DFT results

[r2SCAN] monoclinic SnGeSi2O8 (P2/m), substitutional Sb impurity at the Sn site, sublattice concentration 1/4: lattice constant a = 4.389 Å, lattice constant b = 2.860 Å, lattice constant c = 8.852 Å, mean distance from the doped site to its 6 nearest neighbours = 2.055 Å, change in volume per atom = 0.933 %
[r2SCAN] cubic Ti2MoPd(110) surface (Fm-3m), 6.6 Å thick film: surface energy = 2.4 J/m²
[PBEsol] tetragonal LiTlSe2(110) surface (I-42d), 8.4 Å thick film: electron affinity = 4.7 eV
[HSE06] Fr2TlRhF6 (Fm-3m): volume = 21 Å³ per atom
[HSE06+D3(BJ)] monoclinic Ta2CrS5Se (Cm), freestanding sheet, 2-layer: magnetic moment = 0.2 μB per atom
[r2SCAN+SOC] Ru2ZnAl3 (P4/mmm), (101) surface, 11.7 Å film: work function = 3.9 eV
[PBEsol+DMFT] 1T-TiSe2: largest lasting moment of a d shell in the paramagnet = 0.081 μB, largest instantaneous moment of a d shell = 1.470 μB
[PET-MAD-S 1.6 (machine-learned potential)] hexagonal Nb2RuAl3 (P6_3/mmc): bulk modulus = 172 GPa
[mBEEF] tetragonal Ba2SrMg (P4mm), neutral Ba vacancy defect (13-fold site), 32-site supercell: density of states within about 0.4 eV of the Fermi level = 1.298 states/eV per atom
[PBEsol] Hg5SeTe4 (I-4): elastic constant C44 = 21.02 GPa, Poisson's ratio (Hill average) = 0.353, longitudinal speed of sound in a polycrystal = 2.806 km/s, transverse speed of sound in a polycrystal = 1.337 km/s, elastic Debye temperature = 139.2 K
[HSE06+D3(BJ)] triclinic In3Ga5Se4S4 (P1), neutral O interstitial defect, 32-atom supercell, referenced to the pure elements (remark: doubtful: it includes the strain energy of another functional's geometry): formation energy = -1.6 eV
[PET-OMAD-S (machine-learned potential)] monoclinic SrCaRuGa (Pm): volume = 30 Å³ per atom
[HISS] tetragonal BeAg2SnS4(100) surface (I-42m), 5.2 Å thick film: electron affinity = 4.6 eV
[LDA] monoclinic ZrTeSe4 (P2/m): median energy of the optical transitions = 2.247 eV
[HSE06] orthorhombic W2Mo2CrC5 (Amm2), substitutional O impurity at the C site (site 4 of 5), sublattice concentration 1/25: density of states within about 0.4 eV of the Fermi level = 0.125 states/eV per atom
[r2SCAN] Ta5Ru3 (P4/mmm): density of states within about 0.4 eV of the Fermi level = 0.974 states/eV per atom